First-principles data

HSEsol predicts that monoclinic La₂Pd₂Au₃ in C2/m has a calculated Eg of 0.00 eV.
HSEsol gives MgZrPd2 in P4/mmm a calculated Eg of 0.00 eV.
HSE12s gives the (111) surface of Rh3Ga in Pm-3m (6.6 Å film) a calculated Eg of 0.00 eV.
TASK predicts that hexagonal Rh₃Pt in P6₃/mmc has a calculated Eg of 0.00 eV.